Simulation summary

According to SCAN+rVV10, CoGaNi₂ (No. 123) (remark: doubtful: it includes the strain energy of another functional's geometry) has an energy of mixing from Co3Ga and Ni3Ga in the Pm-3m structure of -26.44 meV/atom.